Simulation summary

Crystal	Space group	System	Method	Remark	D(E) averaged from about 0.4 eV below to about 0.4 eV above EF [states/eV per atom]	Spin polarization P close to the Fermi level [%]	Total spin moment per cell [μB]	Largest on-site spin moment [μB]
monoclinic HfNi11P	#12	neutral nickel vacancy defect (next to 10 Ni), 26-atom supercell	HISS	doubtful: the cells may be in different spin or electronic states, so their differences needn't come from the stated change	0.233	4.83	14.73	0.944